DFT results

compound & symmetry & case & functional & IP [eV] \\
\hline
In$_2$PAs & Pca2$_1$ & (100) face, film thickness 7.3 Å & r2SCAN+SOC & 5.4 \\